Computed values

We ran ωB97M-V//ωB97X-D3(BJ) on the gas-phase dissociation WF5(OtBu) → WF5 + OtBu (remark: not checked against measurements) and found that its BDE at 0 K is 3.95 eV.
When the gas-phase dissociation Co(MeCp)2 → Co(MeCp) + MeCp is calculated with r2SCAN-D4//ωB97X-D3(BJ) (remark: not checked against measurements), the BDE at 0 K is 4.05 eV.
When the reaction AlH2(OH2)(g) → AlH2(g) + H2O(g) is calculated with B2GP-PLYP-D3(BJ)//ωB97X-D3(BJ) (remark: not checked against measurements), the BDE at 0 K is 0.59 eV.
We ran ωB97M-V//ωB97X-D3(BJ) on Mg(allyl)(g) → Mg(g) + allyl(g) (remark: not checked against measurements) and found that its BDE at 0 K is 0.38 eV.